Simulation summary

According to r²SCAN + Boltzmann transport with a constant mean free path, L12 MgAg$_3$ (r²SCAN geometry) (remark: this method missed its lab check; the bands' parts of the mean Hall coefficient nearly cancel, so unequal scattering could change even its sign) has an apparent carrier density from the size of the mean Hall coefficient at 295 K of 19.5 ×10²² cm⁻³ and a Hall mobility at 295 K per nm of mean free path of 0.372 cm²/(V s).